Calculated properties

crystal & space group & functional & volume [Å³/atom] \\
\hline
V$_3$As$_2$Se$_3$ & P$\bar{1}$ & r²SCAN+rVV10 & 18.4 \\